DFT (r2SCAN) predicts that WMo5 (space group Cmmm) has a density of states at the Fermi level with spin-orbit coupling of 0.50 per eV per atom.